Computed values

## BiSbSeTe2, neutral vacancy on the Sb sublattice (next to 1 Se and 5 Te) in a sheet, 20-atom cell, from the pure elements
DFT (PBE) results
remark: doubtful
defect formation enthalpy ΔHf: 1.51 eV